With B3LYP-D4/C-PCM, we obtain for the first transition state in the aqueous cleavage of the Si-Si bond of Si(OH)3-SiH3 (a cluster model of silicon) by water (1 further explicit water, in pure water, associative path; at this point: Si-O forms) an interatomic distance r(Si-Si) for the bond to the departing group of 2.397 Å, an imaginary-mode frequency ν_i (magnitude) of 98 cm^-1, a forming Si–O bond distance of 2.194 Å and an angle between the incoming and leaving groups at the reaction center of 178 deg. With ωB97X-D3(BJ), we obtain for the homogeneous gas reaction in which Co(CH2CHCH2)(CO)2 oxidatively adds Si2H6 to afford Co(CH2CHCH2)(SiH3)2(CO)2 (remark: the bond is only partly broken in the product) a Si–Si distance of the broken bond in the product of 2.82 Å, a Mayer bond order of the broken Si–Si bond in the product of 0.24, a Co-Si distance (shorter new bond in the product) of 2.27 Å, a Co-Si Mayer bond order (shorter new bond in the product) of 0.71, a Co-Si distance (longer new bond in the product) of 2.29 Å and a Co-Si Mayer bond order (longer new bond in the product) of 0.73. With ωB97X-D3(BJ), we obtain for the gas-phase oxidative addition Ru(PhEt) + Si2H6 → Ru(PhEt)(SiH3)2 (PhEt: ethylbenzene) a second-reactant Si-Si bond length for the bond that reacts of 2.33 Å, a Si–Si Mayer BO (reacting bond of reactant 2) of 0.95 and a Si Hirshfeld charge (reaction site, second reactant) of 0.2 e. With B3LYP-D4/C-PCM, we obtain for the intermediate in the aqueous cleavage of the Si-Si bond of Si(SiH3)F2-SiH3 (a cluster model of silicon) by H3PO4 (3 further explicit waters, etchant at 1 mol/L, associative path; at this point: adduct) an interatomic distance r(Si-Si) for the bond to the departing group of 2.351 Å, a Si-O bond length (entering group) of 1.721 Å and a bond angle between the newly attached and departing groups of 117 deg. With B3LYP-D4/C-PCM, we obtain for the first transition state in the aqueous oxidation of the Si-Si bond of SiH2(SiH3)-SiH3 (a cluster model of silicon) by ClO⁻ (3 further explicit waters, etchant at 1 mol/L, multistep oxidation; at this point: Si-O forms) an interatomic distance r(Si-Si) for the bond to the departing group of 2.339 Å, an imaginary-mode frequency ν_i (magnitude) of 63 cm^-1, a forming Si–O bond distance of 2.424 Å and an angle between the incoming and leaving groups at the reaction center of 87 deg. Calculations on the third intermediate in the aqueous cleavage of the Si-Si bond of SiH2(OH)-SiF3 (a cluster model of silicon) by water (3 further explicit waters, in pure water, associative path; at this point: with the bond broken and a new group on the center) with B3LYP-D4/C-PCM yield an interatomic distance r(Si-Si) for the bond to the departing group of 4.481 Å. With B3LYP-D4/C-PCM, we obtain for the second transition state in the aqueous cleavage of the Si-Si bond of SiH2(OH)-SiF3 (a cluster model of silicon) by water (3 further explicit waters, in pure water, associative path; at this point: H transfer) an interatomic distance r(Si-Si) for the bond to the departing group of 2.531 Å and an imaginary-mode frequency ν_i (magnitude) of 438 cm^-1. With B3LYP-D4/C-PCM, we obtain for the first intermediate in the aqueous cleavage of the Si-Si bond of SiF3-SiH3 (a cluster model of silicon) by F⁻ (3 further explicit waters, etchant at 1 mol/L, associative path; at this point: adduct) an interatomic distance r(Si-Si) for the bond to the departing group of 2.346 Å. Calculations on the Si(SiH3)(OH)F–SiH3 molecule in water (reactant state, dash marks the bond to be attacked) with B3LYP-D4/C-PCM yield an interatomic distance r(Si-Si) for the bond to the departing group of 2.352 Å. Calculations on the first transition state in the aqueous oxidation of the Si-Si bond of Si(SiH3)(PH2)(OH)-SiH3 (a cluster model of silicon with phosphorus) by peracetic acid (3 further explicit waters, etchant at 1 mol/L, multistep oxidation; at this point: Si-O forms and H transfer) with B3LYP-D4/C-PCM yield an interatomic distance r(Si-Si) for the bond to the departing group of 2.355 Å, an imaginary-mode frequency ν_i (magnitude) of 294 cm^-1, a forming Si–O bond distance of 2.208 Å and an angle between the incoming and leaving groups at the reaction center of 82 deg. Calculations on the second transition state in the aqueous cleavage of the Si-Si bond of Si(OH)3-SiH3 (a cluster model of silicon) by HF2⁻ (1 further explicit water, etchant at 1 mol/L, associative path; at this point: Si-Si breaks and 3 H transfers) with B3LYP-D4/C-PCM yield an interatomic distance r(Si-Si) for the bond to the departing group of 3.319 Å and an imaginary-mode frequency ν_i (magnitude) of 66 cm^-1. With ωB97X-D3(BJ), we obtain for the gas-phase silylation SiH(N(CH3)2)3 + SiH4 → CH3N(CH3)SiH(SiH3)N(CH3)CH3 + HN(CH3)2 a Si-Si distance (new bond in the first product) of 2.34 Å, a Si-Si Mayer bond order (new bond in the first product) of 0.93, a Hirshfeld (stockholder) charge on the silicon atom at the site of reaction in the first product of 0.31 e, a d(H–N) of the new bond in the second product of 1.01 Å and a Mayer bond order of the new H-N bond in the second product of 0.98. Calculations on the second intermediate in the aqueous cleavage of the Si-Si bond of SiH2(OH)-SiH2F (a cluster model of silicon) by OH⁻ (3 further explicit waters, etchant at 1 mol/L, associative path; at this point: with the bond broken and a new group on the center) with B3LYP-D4/C-PCM yield an interatomic distance r(Si-Si) for the bond to the departing group of 4.211 Å. Calculations on aqueous SiH2(SiH3)-SiH3 (before any attack on the bond shown by the dash) with B3LYP-D4/C-PCM yield an interatomic distance r(Si-Si) for the bond to the departing group of 2.348 Å. With B3LYP-D4/C-PCM, we obtain for the intermediate in the aqueous cleavage of the Si-Si bond of SiH2(OH)-SiH2CH3 (a cluster model of carbon-doped silicon) by HF (3 further explicit waters, etchant at 1 mol/L, associative path; at this point: adduct) an interatomic distance r(Si-Si) for the bond to the departing group of 2.360 Å, a Si-F bond length (entering group) of 1.899 Å and a bond angle between the newly attached and departing groups of 85 deg. Calculations on the fourth transition state in the aqueous cleavage of the Si-Si bond of SiH-Si at a corner of a ten-atom cage cut from silicon and capped with H, as on a (111) face (a cluster model of silicon) by F⁻ (3 further explicit waters, etchant at 1 mol/L, associative path; at this point: H transfer) with B3LYP-D4/C-PCM yield an interatomic distance r(Si-Si) for the bond to the departing group of 4.250 Å and an imaginary-mode frequency ν_i (magnitude) of 1016 cm^-1. Calculations on the first transition state in the aqueous oxidation of the Si-Si bond of Si(SiH3)(NH2)(OH)-SiH3 (a cluster model of silicon with nitrogen) by peracetic acid (3 further explicit waters, etchant at 1 mol/L, multistep oxidation; at this point: Si-O forms) with B3LYP-D4/C-PCM yield an interatomic distance r(Si-Si) for the bond to the departing group of 2.353 Å, an imaginary-mode frequency ν_i (magnitude) of 107 cm^-1, a forming Si–O bond distance of 2.359 Å and an angle between the incoming and leaving groups at the reaction center of 77 deg. With B3LYP-D4/C-PCM, we obtain for the third transition state in the aqueous cleavage of the Si-Si bond of SiH(OH)-Si on an edge of a ten-atom cage cut from silicon and capped with H, as on a (100) face (a cluster model of silicon) by HF (3 further explicit waters, etchant at 1 mol/L, associative path; at this point: 2 H transfers) an interatomic distance r(Si-Si) for the bond to the departing group of 4.204 Å and an imaginary-mode frequency ν_i (magnitude) of 934 cm^-1. Calculations on the intermediate in the aqueous cleavage of the Si-Si bond of Si(OSiH3)(SiH3)(OH)-SiH3 (a cluster model of silicon with oxygen) by F⁻ (3 further explicit waters, etchant at 1 mol/L, associative path; at this point: adduct) with B3LYP-D4/C-PCM yield an interatomic distance r(Si-Si) for the bond to the departing group of 2.357 Å, a Si-F bond length (entering group) of 1.857 Å and a bond angle between the newly attached and departing groups of 85 deg. Calculations on the second intermediate in the aqueous cleavage of the Si-Si bond of Si(OH)-Si at a corner of a ten-atom cage cut from silicon and capped with H, as on a (111) face (a cluster model of silicon) by water (3 further explicit waters, in pure water, associative path; at this point: with the bond broken and a new group on the center) with B3LYP-D4/C-PCM yield an interatomic distance r(Si-Si) for the bond to the departing group of 4.135 Å. With ωB97X-D3(BJ), we obtain for the addition channel of the gas-phase OsO4 + Si2H6 reaction leading to OsO2(SiH3O)2 a Si–Si distance of the broken bond in the product of 4.16 Å, a Mayer bond order of the broken Si–Si bond in the product of 0.00, a Si-O distance (shorter new bond in the product) of 1.67 Å, a Si-O Mayer bond order (shorter new bond in the product) of 1.02, a Si-O distance (longer new bond in the product) of 1.68 Å and a Si-O Mayer bond order (longer new bond in the product) of 1.01. Calculations on the third transition state in the aqueous cleavage of the Si-Si bond of SiH2(OH)-Si(GeH3)3 (a cluster model of SiGe) by HF2⁻ (3 further explicit waters, etchant at 1 mol/L, associative path; at this point: H transfer) with B3LYP-D4/C-PCM yield an interatomic distance r(Si-Si) for the bond to the departing group of 4.347 Å and an imaginary-mode frequency ν_i (magnitude) of 815 cm^-1. Calculations on the first intermediate in the aqueous cleavage of the Si-Si bond of SiH2(OH)-Si(GeH3)3 (a cluster model of SiGe) by HF2⁻ (3 further explicit waters, etchant at 1 mol/L, associative path; at this point: adduct) with B3LYP-D4/C-PCM yield an interatomic distance r(Si-Si) for the bond to the departing group of 2.369 Å, a Si-F bond length (entering group) of 1.836 Å and a bond angle between the newly attached and departing groups of 89 deg. With B3LYP-D4/C-PCM, we obtain for the intermediate in the aqueous cleavage of the Si-Si bond of SiH-Si under the dimer of a nine-atom cage cut from Si(100) and capped with H (a cluster model of silicon) by water (3 further explicit waters, in pure water, direct path with no adduct; at this point: with the bond broken and a new group on the center) an interatomic distance r(Si-Si) for the bond to the departing group of 4.004 Å, a Si-O bond length (entering group) of 1.685 Å and a bond angle between the newly attached and departing groups of 50 deg.